RPA@PBEsol gives cubic GaNi2Al (space group Fm-3m) (remark: doubtful: it includes the strain energy of another functional's geometry) a formation energy of -0.49 eV per atom. mBEEF gives rhombohedral VGaSe2 (space group R-3m) (remark: doubtful: it includes the strain energy of another functional's geometry) a formation energy of -0.36 eV per atom. r²SCAN predicts that rhombohedral Pt4GeS4Se (space group R3m) has a formation energy of -0.04 eV per atom. r²SCAN gives BaSr2Ti3O9 (space group P-3m1) a formation energy of -3.48 eV per atom. TM gives monoclinic Ti2SSe3 (space group P2/m) (remark: doubtful: it includes the strain energy of another functional's geometry) a formation energy of -1.10 eV per atom. HSE06 gives orthorhombic Ca2Cu2Zn (space group Immm) a formation energy of -0.16 eV per atom. PBEsol predicts that hexagonal NaSnAs (space group P63mc) has a formation energy of -0.32 eV per atom. r²SCAN predicts that Pb4SSe2Te (space group F222) has a formation energy of -0.60 eV per atom.